At the GGA-PBEsol level, a film, in (110) orientation, of Ag4Zr (about 14 Å thick ({210} on the underlying cubic axes), with Zn for the outermost Ag) shows a mean nearest-neighbor separation of 2.811 Å, a thickness t measured between outermost atomic centres of 12.56 Å and a shortest interatomic distance between a substituted site and the remainder of the film of 2.741 Å. According to HSE, orthorhombic InYO3(001) surface in Pnma (5.5 Å film) has a mean nearest-neighbor separation of 2.106 Å, a slab thickness between the outermost nuclei of 4.210 Å and a shortest nearest-neighbor distance of 2.050 Å. At the r²SCAN level, tetragonal Ru4CrTi3(110) surface in P4/mmm (8.6 Å film) shows a mean nearest-neighbor separation of 2.567 Å, a slab thickness between the outermost nuclei of 6.535 Å and a shortest nearest-neighbor distance of 2.477 Å. At the GGA-PBEsol level, the (010) surface of Nb2Te3 in C2/m (5.5 Å film) shows a mean nearest-neighbor separation of 2.716 Å, a slab thickness between the outermost nuclei of 4.133 Å and a shortest nearest-neighbor distance of 2.623 Å. At the HSE level, the (010) surface of Mg2AgInSe4 in Cm (6.4 Å film) shows a mean nearest-neighbor separation of 2.520 Å, a slab thickness between the outermost nuclei of 4.818 Å and a shortest nearest-neighbor distance of 2.447 Å. According to GGA-PBEsol, cubic Rh3Cr(311) surface in Pm-3m (5.6 Å film) has a mean nearest-neighbor separation of 2.522 Å, a slab thickness between the outermost nuclei of 4.381 Å and a shortest nearest-neighbor distance of 2.473 Å. At the r²SCAN+D3(BJ) level, a sheet of IrSnS4 in C2/m (4 layers) shows a mean nearest-neighbor separation of 2.390 Å, a thickness t measured between outermost atomic centres of 18.97 Å and an average interlayer distance d of 5.407 Å. At the r²SCAN level, the (110) surface of Mg2NbPd3 in P4/mmm (8.2 Å film) shows a mean nearest-neighbor separation of 2.690 Å, a slab thickness between the outermost nuclei of 6.795 Å and a shortest nearest-neighbor distance of 2.652 Å. According to GGA-PBEsol, a film, in (11-20) orientation, of Ni2PdPt (about 8 Å thick, with Co for the outermost Pd) has a mean nearest-neighbor separation of 2.456 Å, a thickness t measured between outermost atomic centres of 6.595 Å and a shortest interatomic distance between a substituted site and the remainder of the film of 2.431 Å. According to GGA-PBEsol, the (101) surface of ScTa4Fe5 in P4/mmm (8.9 Å film) has a mean nearest-neighbor separation of 2.491 Å, a slab thickness between the outermost nuclei of 8.273 Å and a shortest nearest-neighbor distance of 2.400 Å. According to r²SCAN, tetragonal Cu5AgPt4(101) surface in P4/mmm (10.8 Å film) has a mean nearest-neighbor separation of 2.557 Å, a slab thickness between the outermost nuclei of 10.20 Å and a shortest nearest-neighbor distance of 2.477 Å. At the GGA-PBEsol level, hexagonal ordered Li3As0.5Sb0.5(11-20) surface in P-6m2 (11.2 Å film) shows a mean nearest-neighbor separation of 2.573 Å, a slab thickness between the outermost nuclei of 9.405 Å and a shortest nearest-neighbor distance of 2.464 Å.